Simulation summary

## Mo diffusion along the coincidence interface of Ru(0001) with Si-terminated 3C-SiC(111), 4:3 heterointerface supercell, azimuthal angle 30°, misfit strain of 1.4% and 1.4% accommodated in SiC
r²SCAN results
remark: this method missed its lab check; an idealized interface
migration barrier of the pair of substitutional Mo and a vacancy on Ru sites (along [2-1-10]): 2.45 eV
migration barrier of the pair of substitutional Mo and a vacancy on Ru sites (along [01-10]): 2.45 eV